First-principles data

Task: estimate the r²SCAN+D4 result for the (001) surface of beta-GeSe2 in P21/c.
Answer: surface energy 0.09 J/m2

Q: What does r2SCAN give for the MnMoV4 (1 0 2) surface in P4/mmm, no. 123?
A: The surface energy is 2.66 J/m2.

Task: estimate the r²SCAN+rVV10 result for the WLa6O12 (0001) surface in R-3, no. 148.
Answer: surface energy 0.87 J/m2

Q: What does r²SCAN+rVV10 give for the GaNdSrO4 (1 1 0) surface in I4mm, no. 107?
A: The surface energy is 1.42 J/m2.

Task: estimate the r2SCAN result for the Mg10BaLi2 (1 0 1) surface in Fmmm, no. 69.
Answer: surface energy 0.67 J/m2

Task: estimate the r²SCAN+rVV10 result for the Tl8S3Cl2 (4 0 -1) surface in C2/m, no. 12.
Answer: surface energy 0.29 J/m2

Task: estimate the r2SCAN result for the PbCa3Se4 (0 1 0) surface in Pmmm, no. 47.
Answer: surface energy 0.36 J/m2

Q: What does r2SCAN give for the Cu3YTe3 (0001) surface in R-3, no. 148?
A: The surface energy is 0.19 J/m2.